First-principles data

crystal, symmetry, functional, 1D u_rms(Mg) at 0 K [Å], 1D u_rms(Fe) at 0 K [Å], 1D u_rms(O) at 0 K [Å]
FeMgO3, R-3, r2SCAN+U, 0.050, 0.036, 0.054